First-principles data

r²SCAN-D4//ωB97X-D3(BJ) predicts that gaseous CF3Br (name: bromotrifluoromethane) (remark: this method's mean absolute error is over its lab check's limit) has a vertical ionization potential of 11.64 eV.